Task: estimate the PET-OMat-S+D3(BJ) (machine-learned potential) result for InGa3Se4 [P3m1].
Answer: bulk modulus K 30 GPa

Task: estimate the rigid-ion Morse (force field) result for Ba2ZrSnO6 (barium zirconium tin oxide) [No. 123].
Answer: bulk modulus K 166 GPa

Task: estimate the MACE-MPA-0 (machine-learned potential) result for Cd6As3P [No. 166].
Answer: bulk modulus K 49 GPa

Task: estimate the SevenNet-0 (machine-learned potential) result for NbTa3Li2Ag2O12 [No. 146].
Answer: bulk modulus K 104 GPa